The (10-11) surface of ZnGeAsP in R3m (ending in half a plane of Zn over As and, on the other side, ending in half a plane of Zn over P) was studied in DFT-r2SCAN, where its mean specific surface energy equals 0.97 J/m² and its mean tensile surface stress averaged over in-plane directions equals 0.9 N/m.
Within DFT-r2SCAN, a MnIr$_{5}$(1 0 0) slab in P2/m (outermost layer Mn, subsurface Ir and, on the other side, outermost layer Ir, subsurface Ir, Ir, Ir and Ir) is found to have a mean specific surface energy of 2.78 J/m² and a mean tensile surface stress averaged over in-plane directions of 2.7 N/m.
a HfFeRhGa(1 1 1) slab in F-43m (outermost layer a half layer of Fe, subsurface Hf and, on the other side, outermost layer a half layer of Fe, subsurface Ga) was studied in DFT-r2SCAN, where its mean specific surface energy equals 2.13 J/m² and its mean tensile surface stress averaged over in-plane directions equals 0.7 N/m.
Within DFT-r2SCAN, a Zr$_{3}$Ru$_{3}$Ge$_{2}$Si(11-21) slab in P-62m (outermost layer 2 Ge, subsurface 2 Zr and, on the other side, outermost layer RuSi, subsurface Zr) is found to have a mean specific surface energy of 1.90 J/m² and a mean tensile surface stress averaged over in-plane directions of 1.5 N/m.
an Y$_{2}$Hf$_{2}$N$_{3}$(1 0 0) slab in C2/m (outermost layer Hf, subsurface 2 N and, on the other side, outermost layer Y, subsurface N) was studied in DFT-r2SCAN, where its mean specific surface energy equals 2.36 J/m² and its mean tensile surface stress averaged over in-plane directions equals -0.2 N/m.
The (10-1) surface of Ca4Ir8As7 in P21/m (ending in Ir over Ca and, on the other side, ending in As over Ir, Ca, CaIr2As, As, Ir, Ir, As, CaIr2As, Ca, Ir, As and CaIr) was studied in DFT-r2SCAN, where its mean specific surface energy equals 1.10 J/m² and its mean tensile surface stress averaged over in-plane directions equals 0.8 N/m.
Within DFT-r2SCAN, a Zr$_{5}$Ge$_{4}$(0 0 1) slab in P4$_{1}$2$_{1}$2 (outermost layer a half layer of Zr, subsurface Zr and Ge) is found to have a mean specific surface energy of 1.82 J/m² and a mean tensile surface stress averaged over in-plane directions of 1.7 N/m.
Within DFT-r2SCAN, a Li$_{4}$Ba(10-10) slab in P6$_{3}$/mmc (outermost layer 2 Ba, subsurface 2 Ba and, on the other side, outermost layer 4 Li, subsurface Li) is found to have a mean specific surface energy of 0.45 J/m² and a mean tensile surface stress averaged over in-plane directions of 0.2 N/m.
Within r2SCAN+rVV10, a Mg$_{2}$HgCdSe$_{4}$(0 0 1) slab in I-42m (outermost layer Cd (out of HgCd), subsurface 2 Se and, on the other side, outermost layer Hg (out of HgCd), subsurface 2 Se) is found to have a mean specific surface energy of 0.46 J/m² and a mean tensile surface stress averaged over in-plane directions of 0.0 N/m.
The (101) surface of Y5Al2Sb in I4/mcm (ending in Y over Y and Al and, on the other side, ending in Y over Al) was studied in DFT-r2SCAN, where its mean specific surface energy equals 1.19 J/m² and its mean tensile surface stress averaged over in-plane directions equals 0.7 N/m.
The (001) surface of Sr3Ca3Au4 in Amm2 (ending in Sr over Sr2Au2 and, on the other side, ending in Au over 2 Ca) was studied in DFT-r2SCAN, where its mean specific surface energy equals 0.64 J/m² and its mean tensile surface stress averaged over in-plane directions equals 0.7 N/m.
The (10-11) surface of CaSc3Rh4 in R-3m (ending in Ca over Rh and, on the other side, ending in Rh over Sc and Rh) was studied in DFT-r2SCAN, where its mean specific surface energy equals 1.75 J/m² and its mean tensile surface stress averaged over in-plane directions equals 2.1 N/m.
Within DFT-r2SCAN, a Cr$_{3}$CAs(0 0 1) slab in Cmcm (outermost layer CrAs, subsurface Cr and, on the other side, outermost layer Cr, subsurface C) is found to have a mean specific surface energy of 1.75 J/m² and a mean tensile surface stress averaged over in-plane directions of 1.9 N/m.
Within r2SCAN+rVV10, a HgSbAs(10-110) slab in R3m (outermost layer Hg, subsurface As and, on the other side, outermost layer Sb, subsurface As) is found to have a mean specific surface energy of 0.38 J/m² and a mean tensile surface stress averaged over in-plane directions of 0.3 N/m.
Within DFT-r2SCAN, a Sc$_{2}$PtCuGa$_{4}$(1 0 2) slab in Amm2 (outermost layer a half layer of Sc, subsurface 2 Ga and, on the other side, outermost layer a half layer of Sc, subsurface Sc and Ga) is found to have a mean specific surface energy of 1.54 J/m² and a mean tensile surface stress averaged over in-plane directions of 1.4 N/m.
Within r2SCAN+rVV10, the (132) surface of Cd3SeS2 in Fdd2 (ending in Cd3SeS2 over Cd3SeS2) is found to have a mean specific surface energy of 0.54 J/m² and a mean tensile surface stress averaged over in-plane directions of 0.2 N/m.
Within DFT-r2SCAN, a L12 TaIr$_{3}$(1 1 0) slab (outermost layer TaIr, subsurface 2 Ir and, on the other side, outermost layer 2 Ir, subsurface TaIr) is found to have a mean specific surface energy of 3.41 J/m² and a mean tensile surface stress averaged over in-plane directions of 2.2 N/m.
a Sr$_{3}$In$_{11}$(0 1 1) slab in Immm (outermost layer In, subsurface In and Sr and, on the other side, outermost layer In, subsurface Sr) was studied in DFT-r2SCAN, where its mean specific surface energy equals 0.55 J/m² and its mean tensile surface stress averaged over in-plane directions equals 1.0 N/m.
double perovskite WCoBa₂O₆ (100) (CoWO₄ termination above O and, on the other side, O termination above 2 Ba) was studied in r2SCAN+U, where its mean specific surface energy equals 1.21 J/m², its E$_{SS}$ − E$_{V}$ (filled surface states) equals 0.72 eV and its mean tensile surface stress averaged over in-plane directions equals 1.9 N/m.
a CeYb$_{3}$S$_{6}$(0 0 1) slab in P2$_{1}$/m (outermost layer S, subsurface Yb) was studied in r2SCAN+rVV10, where its mean specific surface energy equals 0.94 J/m² and its mean tensile surface stress averaged over in-plane directions equals 0.1 N/m.
a Th$_{2}$AlH$_{4}$(1 1 0) slab in I4/mcm (outermost layer Th$_{2}$H$_{4}$, subsurface 2 H and, on the other side, outermost layer 2 H, subsurface Th) was studied in DFT-r2SCAN, where its mean specific surface energy equals 1.27 J/m² and its mean tensile surface stress averaged over in-plane directions equals -0.1 N/m.
Within r2SCAN+U+rVV10, a CoW$_{2}$Cl$_{10}$(0 0 1) slab in Cc (outermost layer 5 Cl, subsurface CoW$_{2}$) is found to have a mean specific surface energy of 0.11 J/m², a cleavage energy of 13.4 meV/Å^2 and a mean tensile surface stress averaged over in-plane directions of 0.0 N/m.
Within r2SCAN+rVV10, a BaLa$_{5}$Te$_{8}$(1 0 0) slab in I-4 (outermost layer a half layer of Te, subsurface La and, on the other side, outermost layer a half layer of Te, subsurface BaLa) is found to have a mean specific surface energy of 0.66 J/m² and a mean tensile surface stress averaged over in-plane directions of 0.5 N/m.
Within DFT-r2SCAN, an A15 Nb$_{3}$Ga(1 0 0) slab (outermost layer a half layer of Nb, subsurface Nb$_{2}$Ga) is found to have a mean specific surface energy of 2.16 J/m² and a mean tensile surface stress averaged over in-plane directions of 2.6 N/m.